{"formula": "MnCoGa2", "sg": "P4/mmm", "xc": "DFT-r2SCAN", "modulus of rigidity (G) [GPa]": 69, "modulus of elasticity in tension [GPa]": 173}
{"formula": "Rb2Zn3O4", "sg": "C2/c, no. 15", "xc": "DFT-HSE06", "computed Eg^dir [eV]": 3.14, "computed band gap with SOC [eV]": 3.14}
{"formula": "Cu15Au4Ge", "sg": "P4/mmm", "xc": "DFT-r2SCAN", "crystal density [g/cm^3]": 11.67, "decomposition energy ΔEd (compound minus competing phases) [meV per atom]": 10, "cohesive energy of the solid [eV/atom]": 3.82, "DOS at EF [per eV per atom]": 0.32}
{"formula": "NbPd6In", "sg": "P4/mmm, no. 123", "case": "(112) facet, slab: large", "xc": "BEEF-vdW, on RPBE's structures", "O adsorption energy (BEEF-vdW) [eV]": -1.23}
{"formula": "NaBa4Ga2B8O18Br3", "sg": "P42nm, no. 102", "case": "(210) facet", "xc": "DFT-r2SCAN", "remark": "perhaps lowered by a distortion", "specific surface energy [J/m²]": 0.88}
{"formula": "cubic antiperovskite Mn3InN", "case": "(310) facet", "xc": "DFT-r2SCAN", "WF [eV]": 3.97}
{"formula": "Y3Sn4", "sg": "Cmcm, no. 63", "xc": "DFT-r2SCAN", "bulk elastic modulus [GPa]": 66}
{"formula": "Sr2MgTeO6", "sg": "C2/m, no. 12", "xc": "DFT-HSE06", "high-frequency relative permittivity": 3.35, "lowest Γ-point optical vibrational wavenumber [cm^-1]": 45, "frequency of the highest optical mode at the Γ point (LO–TO splitting included) [cm^-1]": 787}
{"formula": "Li3DyPd8Sn4", "sg": "P4/mmm", "case": "(114) surface", "xc": "DFT-r2SCAN", "specific surface energy [J/m²]": 0.93}
{"formula": "Ca16CN8F7", "sg": "P-1, no. 2", "xc": "DFT-HSE06", "mean atomic volume [Å³ per atom]": 15.7}
{"formula": "MnB", "sg": "Cmcm", "case": "(111) surface", "xc": "RPBE", "RPBE adsorption energy of O [eV]": -0.67}
{"formula": "Pb4CrSn11Te16", "sg": "I4/mmm, no. 139", "case": "(310) facet", "xc": "r²SCAN+rVV10", "specific surface energy [J/m²]": 0.37}